Calculated properties

Crystal  Theory  Remark  Electronic energy of reaction [eV]  Free energy of reaction, ΔG<sub>r</sub>, at 200 °C and a partial pressure of 1 bar for each gas [eV]  Free energy of reaction, ΔG<sub>r</sub>, at 300 °C and a partial pressure of 1 bar for each gas [eV]  Free energy of reaction, ΔG<sub>r</sub>, at 400 °C and a partial pressure of 1 bar for each gas [eV]
reaction Ru(PF3)5(g) + 5/2 O2(g) → Ru(s) + 5 POF3(g)  rev-vdW-DF2  this method missed its lab check, putting depositions too far uphill  -11.55  -12.44  -12.61  -12.78